Calculations on the initial uptake of tricarbonyl(trimethylenemethane)ruthenium after the inhibitor (dimethylamino)trimethylsilane (100 Pa; a layer with a one-molecule gap in each cell wherever it stays) on bare (0001)-oriented Ru relative to (0001)-oriented β-Si3N4 with surface group densities of 6.0 nm⁻² for OH and 6.0 nm⁻² for NH (precursor at 10 Pa) with transition-state theory on optB88-vdW//r²SCAN+rVV10 (no better than guessing on published processes) (remark: r2SCAN+rVV10 missed its lab check on sticking probabilities; first steps on ideal surfaces, not a film's selectivity; the limits are for a further step that takes 1 s or no time; the slab has a lower form; this approach missed its lab check on selectivity; uptake on Ru(0001) may be too high; uptake on hydroxylated Si3N4 is rough) yield a lower bound on log₁₀(r_Ru(0001)/r_Si3N4) for hydroxylated Si3N4 at 250 °C of 10.0, a lower bound on log₁₀(r_Ru(0001)/r_Si3N4) for hydroxylated Si3N4 at 350 °C of 9.2, an upper bound of log10 of the Ru(0001)-to-hydroxylated-Si3N4 uptake-rate ratio at 250 °C of 11.5 and an upper bound of log10 of the Ru(0001)-to-hydroxylated-Si3N4 uptake-rate ratio at 350 °C of 10.4.